Calculated properties

According to PBEsol+DMFT, BaSr2PdO5 (No. 71) has a largest local d moment surviving at long times in the paramagnet of 0.032 μ_B and a largest instantaneous d-shell magnetic moment of 1.101 μ_B.
According to PBEsol+DMFT, Bi2RuScO6 (P4/mmm) has a largest local d moment surviving at long times in the paramagnet of 0.704 μ_B, a largest instantaneous d-shell magnetic moment of 1.464 μ_B and a QP mass enhancement of 1.892.
According to PBEsol+DMFT, Hf8V3CrIr4 (No. 221) has a largest local d moment surviving at long times in the paramagnet of 1.958 μ_B and a largest instantaneous d-shell magnetic moment of 2.533 μ_B.
According to PBEsol+DMFT, MoPd2Ag (No. 123) (under 16 GPa) has a largest local d moment surviving at long times in the paramagnet of 2.129 μ_B and a largest instantaneous d-shell magnetic moment of 2.705 μ_B.
According to PBEsol+DMFT, TiGaBr6 (R-3) has a largest local d moment surviving at long times in the paramagnet of 0.386 μ_B, a largest instantaneous d-shell magnetic moment of 1.451 μ_B and a QP mass enhancement of 1.367.
At the PBEsol+DMFT level, Ni3AuC (No. 221) (in the unit cell of Ni3AuO) shows a largest local d moment surviving at long times in the paramagnet of 0.213 μ_B, a largest instantaneous d-shell magnetic moment of 1.063 μ_B and a QP mass enhancement of 1.619.
According to PBEsol+DMFT, Mn6ZnSiN2 (No. 123) has a largest local d moment surviving at long times in the paramagnet of 2.403 μ_B and a largest instantaneous d-shell magnetic moment of 2.874 μ_B.
At the PBEsol+DMFT level, MoAl2 (No. 139) shows a largest local d moment surviving at long times in the paramagnet of 0.311 μ_B, a largest instantaneous d-shell magnetic moment of 1.787 μ_B and a QP mass enhancement of 1.165.
According to PBEsol+DMFT, CrMnPt6 (No. 123) has a largest local d moment surviving at long times in the paramagnet of 3.917 μ_B and a largest instantaneous d-shell magnetic moment of 4.027 μ_B.
At the PBEsol+DMFT level, MnAgCuAl (F-43m) (+1% biaxial strain in the (001) plane) shows a largest local d moment surviving at long times in the paramagnet of 3.484 μ_B and a largest instantaneous d-shell magnetic moment of 3.622 μ_B.
At the PBEsol+DMFT level, ilmenite NiTiO3 (R-3) (at 12 GPa) shows a largest local d moment surviving at long times in the paramagnet of 1.821 μ_B and a largest instantaneous d-shell magnetic moment of 1.875 μ_B.
At the PBEsol+DMFT level, Sr2CoAl (No. 160) shows a largest local d moment surviving at long times in the paramagnet of 0.216 μ_B, a largest instantaneous d-shell magnetic moment of 1.353 μ_B and a QP mass enhancement of 1.220.